Computed values

According to DD-r2SCAN, a Si_Hf-Vac_O pair in ferroelectric orthorhombic hafnium dioxide (in its lowest form at each charge) (remark: the supercell may bias an open shell's anisotropy; not checked against measurements) has a gradient of formation energy against tensile biaxial strain, (001) plane, charge +1, p-type limit (EF at VBM) of 101 meV/% and a dE^f/dε under [100] uniaxial tension, charge state +1, EF = EV of -33 meV/%.
According to DD-r2SCAN, C on Si's site next to interstitial Cu in alpha-quartz SiO2 (P3221) (in its lowest form at each charge) (remark: the supercell may bias an open shell's anisotropy; not checked against measurements) has a gradient of formation energy against tensile biaxial strain, (001) plane, charge +2, p-type limit (EF at VBM) of 34 meV/%, a rate of change of the formation energy with uniaxial-stress tensile strain along [100], q = +2, Fermi energy at the valence band edge, lowest value over orientations of -10 meV/% and a formation energy change per unit tensile strain under [100] uniaxial stress, highest value over orientations, q = +2, EF at the valence band maximum of 38 meV/%.
At the r2SCAN level, Ag_Ga in β-gallia (No. 12) (in its lowest form at each charge) (remark: the supercell may bias an open shell's anisotropy; not checked against measurements) shows a strain derivative of the formation energy in charge state 0 under tensile biaxial strain in the (001) plane of -122 meV/% and a strain derivative of the defect formation energy under uniaxial tension along [100], charge state 0 of -22 meV/%.
According to HSE06, a B_Mg-B_Mg pair in cubic magnesia (MgO) (No. 225) (in its lowest form at each charge) (remark: the supercell may bias an open shell's anisotropy; not checked against measurements) has a (dE_f/dε_∥)_min over orientations, (001) biaxial strain, tension positive, q = -1, EF = E_VBM of -258 meV/%, a largest (most positive) strain derivative of the formation energy among defect orientations, (001) biaxial tension, charge state -1, Fermi level at the valence band maximum of 54 meV/%, a rate of change of the formation energy with uniaxial-stress tensile strain along [110], q = -1, Fermi energy at the valence band edge, lowest value over orientations of -124 meV/% and a formation energy change per unit tensile strain under [110] uniaxial stress, highest value over orientations, q = -1, EF at the valence band maximum of 116 meV/%.
According to HSE06, a C_Al-F_O pair in α-aluminium oxide (No. 167) (in its lowest form at each charge) (remark: the supercell may bias an open shell's anisotropy; not checked against measurements) has a gradient of formation energy against tensile biaxial strain, (001) plane, charge +1, p-type limit (EF at VBM) of 224 meV/%, a rate of change of the formation energy with uniaxial-stress tensile strain along [100], q = +1, Fermi energy at the valence band edge, lowest value over orientations of 70 meV/% and a formation energy change per unit tensile strain under [100] uniaxial stress, highest value over orientations, q = +1, EF at the valence band maximum of 92 meV/%.
According to DD-r2SCAN, an Al_Si-O_i pair in β-trisilicon tetranitride (in its lowest form at each charge) (remark: the supercell may bias an open shell's anisotropy; not checked against measurements) has a gradient of formation energy against tensile biaxial strain, (001) plane, charge +1, p-type limit (EF at VBM) of -233 meV/%, a rate of change of the formation energy with uniaxial-stress tensile strain along [100], q = +1, Fermi energy at the valence band edge, lowest value over orientations of -70 meV/% and a formation energy change per unit tensile strain under [100] uniaxial stress, highest value over orientations, q = +1, EF at the valence band maximum of -63 meV/%.
According to HSE06, a W_Hf-Vac_Zr pair in monoclinic hafnium zirconate (HfZrO4) (No. 7) (an ordered alloy, in its lowest form at each charge) (remark: the supercell may bias an open shell's anisotropy; not checked against measurements) has a gradient of formation energy against tensile biaxial strain, (001) plane, charge -4, p-type limit (EF at VBM) of -67 meV/% and a dE^f/dε under [100] uniaxial tension, charge state -4, EF = EV of 64 meV/%.
According to HSE06, a F_O-Mg_In pair in cubic indium sesquioxide (in its lowest form at each charge) (remark: the supercell may bias an open shell's anisotropy; not checked against measurements) has a (dE_f/dε_∥)_min over orientations, (001) biaxial strain, tension positive, q = +1, EF = E_VBM of 2 meV/%, a largest (most positive) strain derivative of the formation energy among defect orientations, (001) biaxial tension, charge state +1, Fermi level at the valence band maximum of 40 meV/%, a rate of change of the formation energy with uniaxial-stress tensile strain along [110], q = +1, Fermi energy at the valence band edge, lowest value over orientations of -2 meV/% and a formation energy change per unit tensile strain under [110] uniaxial stress, highest value over orientations, q = +1, EF at the valence band maximum of 14 meV/%.
At the DD-r2SCAN level, Mn_Ga in monoclinic indium gallium zinc oxide (InGaZnO4) (No. 10) (with its cations ordered, in its lowest form at each charge) (remark: the supercell may bias an open shell's anisotropy; not checked against measurements) shows a strain derivative of the formation energy in charge state 0 under tensile biaxial strain in the (001) plane of -84 meV/% and a strain derivative of the defect formation energy under uniaxial tension along [100], charge state 0 of -21 meV/%.
At the DD-r2SCAN level, Si_Zr in monoclinic zirconium oxide (No. 14) (in its lowest form at each charge) (remark: the supercell may bias an open shell's anisotropy; not checked against measurements) shows a gradient of formation energy against tensile biaxial strain, (001) plane, charge -1, p-type limit (EF at VBM) of -28 meV/% and a dE^f/dε under [100] uniaxial tension, charge state -1, EF = EV of -87 meV/%.
According to HSEsol, an As_Ge-Vac_Ge pair in argutite (germanium oxide) (in its lowest form at each charge) (remark: the supercell may bias an open shell's anisotropy; not checked against measurements) has a gradient of formation energy against tensile biaxial strain, (001) plane, charge -2, p-type limit (EF at VBM) of -159 meV/%, a rate of change of the formation energy with uniaxial-stress tensile strain along [100], q = -2, Fermi energy at the valence band edge, lowest value over orientations of -54 meV/% and a formation energy change per unit tensile strain under [100] uniaxial stress, highest value over orientations, q = -2, EF at the valence band maximum of -29 meV/%.
According to DD-r2SCAN, a N_O-Vac_O pair in cubic yttrium(III) oxide (No. 206) (in its lowest form at each charge) (remark: the supercell may bias an open shell's anisotropy; not checked against measurements) has a lower bound over defect orientations of the formation energy change per unit tensile biaxial strain in the (001) plane, defect charge 0 of -45 meV/%, a max. slope of formation energy vs. (001) biaxial tensile strain across orientational variants of the defect, charge 0 of -26 meV/%, a strain sensitivity of the defect formation energy under [110] uniaxial tensile stress, signed minimum over orientations (q = 0) of -37 meV/% and a dE_f/dε for uniaxial stress ∥ [110] (ε > 0 in tension, q = 0, max. over orientations) of 6 meV/%.
According to HSE06, N_O in cubic dicopper oxide (Cu2O) (No. 224) (in its lowest form at each charge) (remark: the supercell may bias an open shell's anisotropy; not checked against measurements) has a (dE_f/dε_∥)_min over orientations, (001) biaxial strain, tension positive, q = +1, EF = E_VBM of -16 meV/%, a largest (most positive) strain derivative of the formation energy among defect orientations, (001) biaxial tension, charge state +1, Fermi level at the valence band maximum of 40 meV/%, a rate of change of the formation energy with uniaxial-stress tensile strain along [110], q = +1, Fermi energy at the valence band edge, lowest value over orientations of -11 meV/% and a formation energy change per unit tensile strain under [110] uniaxial stress, highest value over orientations, q = +1, EF at the valence band maximum of 14 meV/%.
At the DD-r2SCAN level, Co_La in hexagonal lanthanum(III) oxide (in its lowest form at each charge) (remark: the supercell may bias an open shell's anisotropy; not checked against measurements) shows a gradient of formation energy against tensile biaxial strain, (001) plane, charge -2, p-type limit (EF at VBM) of -104 meV/%, a rate of change of the formation energy with uniaxial-stress tensile strain along [100], q = -2, Fermi energy at the valence band edge, lowest value over orientations of -27 meV/% and a formation energy change per unit tensile strain under [100] uniaxial stress, highest value over orientations, q = -2, EF at the valence band maximum of -13 meV/%.
According to HSE06, a F_O-Vac_Sn pair in rutile stannic oxide (No. 136) (in its lowest form at each charge) (remark: the supercell may bias an open shell's anisotropy; not checked against measurements) has a gradient of formation energy against tensile biaxial strain, (001) plane, charge -2, p-type limit (EF at VBM) of -194 meV/%, a rate of change of the formation energy with uniaxial-stress tensile strain along [100], q = -2, Fermi energy at the valence band edge, lowest value over orientations of -51 meV/% and a formation energy change per unit tensile strain under [100] uniaxial stress, highest value over orientations, q = -2, EF at the valence band maximum of -30 meV/%.